Computed values

formula & symmetry & case & method & remark & result \\
\hline
LaRhSi$_{3}$ (lanthanum rhodium silicide) & I4mm & (100) surface plane, d$_{slab}$ = 6.4 Å & DFT-PBEsol & doubtful & density of states N(E) averaged over approximately E$_{F}$ ± 0.2 eV 0.437 states/eV per atom \\
Zr$_{2}$AlN (zirconium aluminum nitride) & P6$_{3}$/mmc & (10$\bar{1}$0) surface plane, d$_{slab}$ = 5.6 Å & DFT-PBEsol & - & density of states N(E) averaged over approximately E$_{F}$ ± 0.2 eV 0.738 states/eV per atom \\
CuGaTe2 & R-3m & (11-20) surface, 6.0 Å film & DFT-PBEsol & - & density of states N(E) averaged over approximately E$_{F}$ ± 0.2 eV 0.761 states/eV per atom \\
ZrTe$_{2}$ (zirconium ditelluride) & P$\bar{3}$m1 & sheet, 2L & DFT (LDA) & - & density of states N(E) averaged over approximately E$_{F}$ ± 0.2 eV 0.322 states/eV per atom \\
CrNbS$_{2}$Se$_{2}$ & P2/m & sheet, thickness 1 layer & DFT-PBE & - & density of states N(E) averaged over approximately E$_{F}$ ± 0.2 eV 0.343 states/eV per atom; spin polarization P close to the Fermi level 12.75 %; largest local magnetic moment (spin contribution) 2.836 μ_B \\
PbSi$_{2}$Ge$_{3}$ (010) surface & Imm2 & d$_{slab}$ = 12.2 Å & DFT-PBE & - & density of states N(E) averaged over approximately E$_{F}$ ± 0.2 eV 0.200 states/eV per atom \\
SnP (tin monophosphide) & - & (100) film, slab thickness of about 12 Å & WC & - & density of states N(E) averaged over approximately E$_{F}$ ± 0.2 eV 0.326 states/eV per atom \\
ZrFePdSi$_{2}$ (zirconium iron palladium silicide) & I$\bar{4}$m2 & (100) surface plane, d$_{slab}$ = 7.7 Å & DFT-PBEsol & doubtful & density of states N(E) averaged over approximately E$_{F}$ ± 0.2 eV 0.868 states/eV per atom \\